transition-state theory on optB88-vdW//r2SCAN+rVV10 run on amorphous SiO2 with 4.1 OH/nm², MoO2Cl2 adsorbed on a full inhibitor layer of methanesulfonic acid (bound by MeSO3H + OH* → CH3SO3* + H2O; 3.4 per nm²), less one molecule per cell,, 1.45 nm² surface unit cell, gas-phase pressure of 10 Pa (remark: not checked against measurements; one patch of a glass that a learned potential made; the slab has a lower form; with estimated vibrations) finished: log10 θeq of the intact molecule at 400 °C, neglecting reactions = -7.1
transition-state theory on optB88-vdW//r2SCAN+rVV10 run on NH2/NH-terminated amorphous Si3N4 (4.3 NH2/nm², 4.3 NH/nm²), tricarbonyl(trimethylenemethane)ruthenium adsorbed on a full inhibitor layer of trichloro(propyl)silane (bound by Si(nPr)Cl3 + H* → SiC3H7Cl2* + HCl; 2.6 per nm²), 1.16 nm² surface unit cell, gas-phase pressure of 10 Pa (remark: not checked against measurements; one patch of a glass that a learned potential made; the slab has a lower form; with estimated vibrations) finished: log10 θeq of the intact molecule at 250 °C, neglecting reactions = -6.5